First-principles data

According to r2SCAN+rVV10, a C atom (bonded to 3 C, and to 2 Ru of the surface) of intact adsorbed benzaldehyde on 0.25 ML O(hcp)/Ru(0001)-(2×2) (adsorbed at a surface density of 0.99 × 10¹⁴ per cm²) (remark: a bond of the surface opens) has a shortest bond length C-C of 1.44 Å, a longest bond length C-C of 1.52 Å, a shortest bond length C-Ru (to the surface) of 2.43 Å, a longest bond length C-Ru (to the surface) of 2.55 Å and a height above the adsorbate-free surface's top heavy atom of 1.0 Å.